Calculated properties

Mn3(AsO4)2 (P4332), (110) surface | r2SCAN+U (remark: may be polar) | surface energy 0.8 J/m2
Hg2 N8 Nb9 (R3m), (0001) facet | r2SCAN | surface energy 0.6 J/m2
Al1 Be2 Cu1 Te4 (I-42m), (001) facet | r2SCAN+rVV10 | surface energy 0.7 J/m2
Ir1 Os1 P7 Si1 (Pc), (201) facet | r2SCAN (remark: may be polar) | surface energy 1.6 J/m2